formula, space group, system, functional, remark, result
trigonal NbZrHf6N8, "P3m1, trigonal", "substitutional C on the N site (site 7 of 8), 4.17% C doping", DFT (PBEsol), -, density of states N(E) averaged over approximately E_F ± 0.4 eV 0.261 states/eV per atom
orthorhombic Mo5W7, "Cmmm, orthorhombic", "neutral W antisite on the Mo site (site 3 of 3), supercell of 24 atoms", r²SCAN+SOC, -, density of states N(E) averaged over approximately E_F ± 0.4 eV 0.486 states/eV per atom
trigonal In6AuSr2, "P-3, trigonal", "neutral vacancy on the Sr sublattice, supercell of 27 atoms", DFT (PBEsol), -, density of states N(E) averaged over approximately E_F ± 0.4 eV 0.487 states/eV per atom
TiMoSe2Te2, P3m1, -, rev-vdW-DF2, -, density of states N(E) averaged over approximately E_F ± 0.4 eV 0.441 states/eV per atom
tetragonal Ni9Ge2As, "P4/mmm, tetragonal", "substitutional Bi on the Ge site, substituted fraction x = 1/8", r²SCAN+SOC, "doubtful: the average over energy may be far from the value at the Fermi level itself, and can even change the other way", density of states N(E) averaged over approximately E_F ± 0.4 eV 0.667 states/eV per atom
orthorhombic Ni5CoGe2, "Pbam, orthorhombic", -, AM05, -, density of states N(E) averaged over approximately E_F ± 0.4 eV 0.908 states/eV per atom; electron spin polarization in an energy window around E_F -24.98 %; largest local magnetic moment (spin contribution) 0.603 μB
La2AgBi, P4/mmm, "neutral Bi vacancy, 32-atom cell", DFT (PBEsol), -, density of states N(E) averaged over approximately E_F ± 0.4 eV 0.982 states/eV per atom
delafossite CoPdO2, -, "substitutional W on the Co site, 14.3% W doping", DFT (r2SCAN), -, density of states N(E) averaged over approximately E_F ± 0.4 eV 0.421 states/eV per atom
tetragonal MoFeSr2O6, "I4/m, tetragonal", "substitutional Nb on the Mo site, substituted fraction x = 1/4", hybrid DFT (HSE06), -, density of states N(E) averaged over approximately E_F ± 0.4 eV 0.113 states/eV per atom; electron spin polarization in an energy window around E_F -99.96 %; cell spin magnetic moment 17 μB; largest local magnetic moment (spin contribution) 4.063 μB
orthorhombic Mo5Sc, "Cmmm, orthorhombic", "neutral vacancy on the Sc sublattice, supercell of 36 atoms", hybrid DFT (HSE06), -, density of states N(E) averaged over approximately E_F ± 0.4 eV 0.594 states/eV per atom
Co6SiGe2, P-62m, "Zn substituting for Ge, 1 in 6", r²SCAN+rVV10, -, density of states N(E) averaged over approximately E_F ± 0.4 eV 0.817 states/eV per atom; electron spin polarization in an energy window around E_F -67.01 %; largest local magnetic moment (spin contribution) 1.510 μB
monoclinic Zr5C3N2, "C2/m, monoclinic", "substitutional Nb on the Zr site (site 3 of 3), substituted fraction x = 1/15", r²SCAN+SOC, -, density of states N(E) averaged over approximately E_F ± 0.4 eV 0.242 states/eV per atom
cubic Cr2W, "Fd-3m, cubic", -, hybrid DFT (HSE06), -, density of states N(E) averaged over approximately E_F ± 0.4 eV 0.803 states/eV per atom
Fe8Zn, I4/mmm, "neutral Zn-on-Fe antisite (14-fold site), 27-atom cell", hybrid DFT (HSE06), -, density of states N(E) averaged over approximately E_F ± 0.4 eV 0.370 states/eV per atom; electron spin polarization in an energy window around E_F -45.48 %; cell spin magnetic moment 62.95 μB; largest local magnetic moment (spin contribution) 2.966 μB
Ti4C2AsP, P-6m2, -, r²SCAN+D3(BJ), -, density of states N(E) averaged over approximately E_F ± 0.4 eV 0.509 states/eV per atom
tetragonal Ga2NiCo2IrFe2, "P-4m2, tetragonal", -, BEEF-vdW, -, density of states N(E) averaged over approximately E_F ± 0.4 eV 0.633 states/eV per atom; electron spin polarization in an energy window around E_F -45.24 %; largest local magnetic moment (spin contribution) 2.778 μB
cubic Fe3MnTe4, "P-43m, cubic", -, DFT (PBEsol), not the ground state, "density of states N(E) averaged over approximately E_F ± 0.4 eV 1.113 states/eV per atom; electron spin polarization in an energy window around E_F -31.72 %; largest local magnetic moment (spin contribution) 2.128 μB; E_MCA (positive: easy axis, negative: easy plane) 0.000 meV/atom; uniaxial magnetocrystalline anisotropy constant K_u (positive for easy axis) 0.000 MJ/m³; μ_orb of the most magnetic element 0.041 μB"
trigonal Sc2C, "P-3m1, trigonal", "substitutional Ti on the Sc site, substituted fraction x = 1/18", DFT (PBEsol), -, density of states N(E) averaged over approximately E_F ± 0.4 eV 0.846 states/eV per atom
TiPt2CuAl2, P2/m, "neutral Al vacancy (next to 2 Al, 2 Cu, 4 Pt and 2 Ti), 36-atom cell", DFT (PBEsol), -, density of states N(E) averaged over approximately E_F ± 0.4 eV 0.515 states/eV per atom
MgIrCuAl, F-43m, "neutral Ir-on-Cu antisite, 32-atom cell", MS-B86bl, -, density of states N(E) averaged over approximately E_F ± 0.4 eV 0.369 states/eV per atom
hexagonal AlTa2ZrC2, "P63/mmc, hexagonal", "neutral vacancy on the C sublattice, supercell of 48 atoms", hybrid DFT (HSE06), "doubtful: the average over energy may be far from the value at the Fermi level itself, and can even change the other way", density of states N(E) averaged over approximately E_F ± 0.4 eV 0.227 states/eV per atom
monoclinic PtSTe, "C2/m, monoclinic", "neutral S antisite on the Te site, supercell of 36 atoms", SOGGA11, -, density of states N(E) averaged over approximately E_F ± 0.4 eV 0.315 states/eV per atom
hexagonal HfMg14Ca, "P-6m2, hexagonal", -, BEEF-vdW, -, density of states N(E) averaged over approximately E_F ± 0.4 eV 0.566 states/eV per atom
monoclinic Cr2W8NbTi3Ta2, "Pm, monoclinic", -, DFT (r2SCAN), -, density of states N(E) averaged over approximately E_F ± 0.4 eV 0.934 states/eV per atom; enthalpy of mixing ΔH_mix from the R-3m end members TaNb2W4Cr and TaTi2W4Cr -1.086 meV/atom